DFT results

r2SCAN+rVV10 predicts that orthorhombic Ca1 Cl2 O4 [Ccce, orthorhombic] (at T = 600 K) has a phonon frequency below which 50% of the heat is carried of 65 cm^-1 and a phonon frequency below which 90% of the heat is carried of 198 cm^-1.
r2SCAN meta-GGA gives CaFe2O4-type SrSc2O4 (at T = 600 K) a phonon frequency below which 50% of the heat is carried of 88 cm^-1 and a phonon frequency below which 90% of the heat is carried of 262 cm^-1.
r2SCAN meta-GGA predicts that rhombohedral Ca1 O12 Pd2 Sr7 [R32, rhombohedral] (at T = 600 K) has a phonon frequency below which 50% of the heat is carried of 59 cm^-1 and a phonon frequency below which 90% of the heat is carried of 159 cm^-1.
r2SCAN+U gives monoclinic O8 P2 Sc1 V1 [C2/m, monoclinic] (at T = 600 K) a phonon frequency below which 50% of the heat is carried of 96 cm^-1 and a phonon frequency below which 90% of the heat is carried of 274 cm^-1.
r2SCAN meta-GGA gives orthorhombic P10 Zn7 [Fdd2, orthorhombic] (at T = 300 K) a phonon frequency below which 50% of the heat is carried of 29 cm^-1 and a phonon frequency below which 90% of the heat is carried of 138 cm^-1.
r2SCAN meta-GGA gives YMoN3 [Pmc21] (at 600 K) a phonon frequency below which 50% of the heat is carried of 81 cm^-1 and a phonon frequency below which 90% of the heat is carried of 383 cm^-1.
r2SCAN+U predicts that monoclinic Co4 O8 Zn1 [C2/m, monoclinic] (at T = 600 K) has a phonon frequency below which 50% of the heat is carried of 176 cm^-1 and a phonon frequency below which 90% of the heat is carried of 377 cm^-1.
r2SCAN meta-GGA gives monoclinic Ba1 La2 O7 W1 [P21/c, monoclinic] (at T = 600 K) a phonon frequency below which 50% of the heat is carried of 41 cm^-1 and a phonon frequency below which 90% of the heat is carried of 133 cm^-1.
r2SCAN meta-GGA gives orthorhombic Bi2 O6 W1 [Pca21, orthorhombic] (at T = 300 K) a phonon frequency below which 50% of the heat is carried of 61 cm^-1 and a phonon frequency below which 90% of the heat is carried of 428 cm^-1.
r2SCAN meta-GGA predicts that rhombohedral I6 O18 Rb2 Ti1 [R-3, rhombohedral] (at T = 300 K) has a phonon frequency below which 50% of the heat is carried of 35 cm^-1 and a phonon frequency below which 90% of the heat is carried of 206 cm^-1.
r2SCAN+rVV10 gives monoclinic As3 Sb1 Sn2 Zn2 [C2, monoclinic] (at T = 600 K) a phonon frequency below which 50% of the heat is carried of 36 cm^-1 and a phonon frequency below which 90% of the heat is carried of 91 cm^-1.
r2SCAN meta-GGA gives tetragonal Ag2 Be1 S4 Sn1 [I-42m, tetragonal] (at T = 300 K) a phonon frequency below which 50% of the heat is carried of 44 cm^-1 and a phonon frequency below which 90% of the heat is carried of 204 cm^-1.
r2SCAN+U gives SrCaCrF7 [Pnma] (at 300 K) a phonon frequency below which 50% of the heat is carried of 57 cm^-1 and a phonon frequency below which 90% of the heat is carried of 273 cm^-1.
r2SCAN+rVV10 gives rhombohedral Bi2 Ge2 Te5 [R3m, rhombohedral] (at T = 300 K) a phonon frequency below which 50% of the heat is carried of 35 cm^-1 and a phonon frequency below which 90% of the heat is carried of 79 cm^-1.
r2SCAN meta-GGA predicts that monoclinic Ba2 O8 Si3 [P21, monoclinic] (at T = 300 K) has a phonon frequency below which 50% of the heat is carried of 43 cm^-1 and a phonon frequency below which 90% of the heat is carried of 495 cm^-1.
r2SCAN+rVV10 predicts that trigonal Bi4 S9 Y2 [P-3c1, trigonal] (at T = 300 K) has a phonon frequency below which 50% of the heat is carried of 26 cm^-1 and a phonon frequency below which 90% of the heat is carried of 79 cm^-1.
r2SCAN meta-GGA predicts that tetragonal As1 Cu1 Ga2 Se2 [I-4m2, tetragonal] (at T = 600 K) has a phonon frequency below which 50% of the heat is carried of 37 cm^-1 and a phonon frequency below which 90% of the heat is carried of 94 cm^-1.
r2SCAN meta-GGA gives hexagonal Ge2 Nb1 [P6222, hexagonal] (at T = 300 K) a phonon frequency below which 50% of the heat is carried of 85 cm^-1 and a phonon frequency below which 90% of the heat is carried of 180 cm^-1.
r2SCAN+rVV10 gives monoclinic Se3 Ta1 [P21/m, monoclinic] (at T = 300 K) a phonon frequency below which 50% of the heat is carried of 38 cm^-1 and a phonon frequency below which 90% of the heat is carried of 107 cm^-1.
r2SCAN meta-GGA gives rhombohedral Ca1 Hf1 N2 [R-3m, rhombohedral] (at T = 300 K) a phonon frequency below which 50% of the heat is carried of 104 cm^-1 and a phonon frequency below which 90% of the heat is carried of 280 cm^-1.
r2SCAN+rVV10 gives P2S7 [P-1] (at 300 K) a phonon frequency below which 50% of the heat is carried of 41 cm^-1 and a phonon frequency below which 90% of the heat is carried of 166 cm^-1.
r2SCAN+U gives rhombohedral Cr1 F6 In1 [R-3, rhombohedral] (at T = 300 K) a phonon frequency below which 50% of the heat is carried of 55 cm^-1 and a phonon frequency below which 90% of the heat is carried of 150 cm^-1.
r2SCAN meta-GGA predicts that BaMg2Al2N4 [Cm] (at 300 K) has a phonon frequency below which 50% of the heat is carried of 68 cm^-1 and a phonon frequency below which 90% of the heat is carried of 330 cm^-1.
r2SCAN meta-GGA gives monoclinic Ba2 O5 Y2 [C2/m, monoclinic] (at T = 300 K) a phonon frequency below which 50% of the heat is carried of 51 cm^-1 and a phonon frequency below which 90% of the heat is carried of 177 cm^-1.
r2SCAN meta-GGA predicts that orthorhombic Gd1 O12 Y7 [I212121, orthorhombic] (at T = 300 K) has a phonon frequency below which 50% of the heat is carried of 52 cm^-1 and a phonon frequency below which 90% of the heat is carried of 117 cm^-1.
r2SCAN meta-GGA gives triclinic Al1 Cu2 In1 S2 Se2 [P1, triclinic] (at T = 300 K) a phonon frequency below which 50% of the heat is carried of 31 cm^-1 and a phonon frequency below which 90% of the heat is carried of 54 cm^-1.
r2SCAN meta-GGA gives orthorhombic Bi2 Ir2 Nb1 Sc1 [Pmn21, orthorhombic] (at T = 600 K) a phonon frequency below which 50% of the heat is carried of 48 cm^-1 and a phonon frequency below which 90% of the heat is carried of 89 cm^-1.
r2SCAN+U predicts that FePtSbO6 [P-31c] (at 600 K) has a phonon frequency below which 50% of the heat is carried of 84 cm^-1 and a phonon frequency below which 90% of the heat is carried of 245 cm^-1.
r2SCAN meta-GGA predicts that tetragonal Ge1 Mg1 N2 [I-42d, tetragonal] (at T = 600 K) has a phonon frequency below which 50% of the heat is carried of 105 cm^-1 and a phonon frequency below which 90% of the heat is carried of 257 cm^-1.
r2SCAN+U predicts that rhombohedral In2 Mn1 O6 Sn1 [R3, rhombohedral] (at T = 600 K) has a phonon frequency below which 50% of the heat is carried of 59 cm^-1 and a phonon frequency below which 90% of the heat is carried of 153 cm^-1.
r2SCAN+rVV10 gives hexagonal Te2 W1 [P-6m2, hexagonal] (at T = 300 K) a phonon frequency below which 50% of the heat is carried of 46 cm^-1 and a phonon frequency below which 90% of the heat is carried of 79 cm^-1.
r2SCAN+U gives triclinic F6 In1 Ni1 [P-1, triclinic] (at T = 300 K) a phonon frequency below which 50% of the heat is carried of 51 cm^-1 and a phonon frequency below which 90% of the heat is carried of 145 cm^-1.